DFT results

crystal	symmetry	theory	σ_abs/V for a small spherical nanoparticle in water at λ = 400–700 nm [μm²/μm³]	σ_abs/V for a small spherical nanoparticle in water at λ = 700–1350 nm [μm²/μm³]
tetragonal Ca3LaTe4	I4/mmm	r²SCAN+rVV10	2.2	13